Simulation summary

- reaction Ru(chd)(CO)3* → Ru(chd)(CO)2* + CO* on Ru(0001) precovered with 7.5 H per nm², 1.59 nm² cell, chd: 1,3-cyclohexadiene: harmonic transition-state theory on RPBE//rev-vdW-DF2 (remark: may be too fast, as any rise to the separated fragments isn't counted) base-10 logarithm of the forward reaction rate constant in s⁻¹ at 200 °C 12.3, base-10 logarithm of the forward reaction rate constant in s⁻¹ at 300 °C 12.5, base-10 logarithm of the forward reaction rate constant in s⁻¹ at 400 °C 12.6, log10 of the probability of reaction per impinging gas molecule at 300 °C, provided the layer does not block it -0.7
- the reaction SiCl3* → SiCl2* + Cl* on Mo(111): harmonic transition-state theory on r2SCAN+rVV10//rev-vdW-DF2 (remark: the same calculation in rev-vdW-DF2 missed its lab check on barriers; further bonds break past the saddle) base-10 logarithm of the forward reaction rate constant in s⁻¹ at 200 °C 9.9, base-10 logarithm of the forward reaction rate constant in s⁻¹ at 300 °C 10.4, base-10 logarithm of the forward reaction rate constant in s⁻¹ at 400 °C 10.8, base-10 logarithm of the per-site reverse rate constant in s⁻¹ at 300 °C and unit coverages 3.4
- elementary step CCHCHC* → CHCHC* + C* over Ir(111) in the presence of 3.9 preadsorbed O* per nm², 1.03 nm² cell: harmonic transition-state theory on RPBE//rev-vdW-DF2 base-10 logarithm of the forward reaction rate constant in s⁻¹ at 200 °C -5.0, base-10 logarithm of the forward reaction rate constant in s⁻¹ at 300 °C -1.8, base-10 logarithm of the forward reaction rate constant in s⁻¹ at 400 °C 0.5, base-10 logarithm of the per-site reverse rate constant in s⁻¹ at 300 °C and unit coverages 5.9